Simulation summary

Compound  Symmetry  Functional  Electronic permittivity  Lowest optical vibration at Γ [cm⁻¹]  Highest vibration at Γ, with the longitudinal shift [cm⁻¹]  Lowest polar vibration [cm⁻¹]  Static birefringence
Rb2Zn2O3  C2/m, monoclinic  r2SCAN meta-GGA  3.51  72  697  76  0.873